DFT results

According to HSE06 on r2SCAN geometries, an H atom (neighbours In at 1.81 Å (which has 4 O), Zn at 1.90 Å (4 O); nearest O at 2.53 and 2.61 Å) at interstitial H (charge -1; as H on metal; nearest metals In at 1.8 Å, Zn at 1.9 Å, Ga at 2.7 Å, Zn at 2.8 Å and In at 3.6 Å) in amorphous In-Ga-Zn oxide (In:Ga:Zn = 2:1:2) (remark: such values missed their lab check, which had only other elements; a learned potential made the glass; usually not the lowest form at this charge; includes a lasting rearrangement of the glass) has a ²H C_Q of 0.050 MHz and a η_Q of 0.34.